First-principles data

At the r2SCAN meta-GGA level, Mn3Al (I4/mmm) shows an imaginary part of the interband dielectric function at 3 eV of 15 and an imaginary part of the interband dielectric function at 5 eV of 8.7.
According to r2SCAN meta-GGA, BaAu intermetallic (Pnma, no. 62) has an imaginary part of the interband dielectric function at 3 eV of 5.5 and an imaginary part of the interband dielectric function at 5 eV of 5.3.
At the r2SCAN meta-GGA level, YCuGa5 intermetallic (P4/mmm, no. 123) shows an imaginary part of the interband dielectric function at 3 eV of 14 and an imaginary part of the interband dielectric function at 5 eV of 6.4.
According to r2SCAN meta-GGA, HfPt2Cu (P4/mmm) has an imaginary part of the interband dielectric function at 0.5 eV of 2.1, an imaginary part of the interband dielectric function at 0.75 eV of 6.4, an imaginary part of the interband dielectric function at 1 eV of 8.0, an imaginary part of the interband dielectric function at 1.25 eV of 12, an imaginary part of the interband dielectric function at 1.5 eV of 16 and an imaginary part of the interband dielectric function at 2 eV of 21.
According to r2SCAN+rVV10, Ca2AuBi intermetallic (P4/mmm, no. 123) has an imaginary part of the interband dielectric function at 0.5 eV of 9.8, an imaginary part of the interband dielectric function at 0.75 eV of 15, an imaginary part of the interband dielectric function at 1 eV of 11, an imaginary part of the interband dielectric function at 1.25 eV of 19, an imaginary part of the interband dielectric function at 1.5 eV of 34 and an imaginary part of the interband dielectric function at 2 eV of 15.
According to r2SCAN meta-GGA, RhZn2Al (I4/mmm) has an imaginary part of the interband dielectric function at 3 eV of 15 and an imaginary part of the interband dielectric function at 5 eV of 9.5.
At the r2SCAN+rVV10 level, Y6SbSe5 (C2/m) shows an imaginary part of the interband dielectric function at 3 eV of 3.7 and an imaginary part of the interband dielectric function at 5 eV of 6.5.
At the r2SCAN meta-GGA level, the nickel copper boride Ni6CuB2 (Immm, no. 71) shows an imaginary part of the interband dielectric function at 3 eV of 11 and an imaginary part of the interband dielectric function at 5 eV of 6.4.
According to r2SCAN+rVV10, Sr2InBiAs (P21/m) has an imaginary part of the interband dielectric function at 3 eV of 9.3 and an imaginary part of the interband dielectric function at 5 eV of 6.8.
At the r2SCAN meta-GGA level, the scandium ruthenium antimonide ScRuSb (P-62m, no. 189) shows an imaginary part of the interband dielectric function at 0.5 eV of 9.3, an imaginary part of the interband dielectric function at 0.75 eV of 24, an imaginary part of the interband dielectric function at 1 eV of 18, an imaginary part of the interband dielectric function at 1.25 eV of 18, an imaginary part of the interband dielectric function at 1.5 eV of 18 and an imaginary part of the interband dielectric function at 2 eV of 17.
At the r2SCAN meta-GGA level, the zirconium chromium arsenide ZrCrAs2 (P-3m1, no. 164) shows an imaginary part of the interband dielectric function at 3 eV of 12 and an imaginary part of the interband dielectric function at 5 eV of 11.
According to r2SCAN meta-GGA, Ca2Ni4GeSi3 (P-4m2, no. 115) has an imaginary part of the interband dielectric function at 3 eV of 7.0 and an imaginary part of the interband dielectric function at 5 eV of 8.8.